{"compound": "rhombohedral Sc₃ZrAl₈", "space_group": "#160", "method": "r²SCAN", "volume per atom [Å^3/atom]": 17.9}
{"compound": "trigonal ordered Ba₀.₅Ca₀.₅Al₂O₄", "space_group": "#162", "method": "r²SCAN", "VB1–VB2 splitting [eV]": 0.00}
{"compound": "monoclinic Y₄NiTeSe₂", "space_group": "#10", "method": "r2SCAN+rVV10", "ħω_p (intraband, unscreened) [eV]": 2.64, "minimum unscreened plasma energy over polarizations [eV]": 2.29, "lowest volume plasmon energy Ep [eV]": 15.64, "solar absorptance of an opaque sample [%]": 59, "daylight transmittance of a 10 nm film [%]": 54, "spectral extent of optical hyperbolicity [eV]": 0.00}
{"compound": "orthorhombic ScPdAg", "space_group": "#63", "method": "r²SCAN", "unscreened plasma frequency [eV]": 4.14, "RMS Fermi velocity [×10⁵ m/s]": 4.71, "resistivity–mean free path product (ρλ) [×10⁻¹⁶ Ω m²]": 15.3, "smallest principal plasma frequency [eV]": 2.53, "ħω_p (max) [eV]": 5.02, "resistivity–mean free path product along the best axis [×10⁻¹⁶ Ω m²]": 10.1}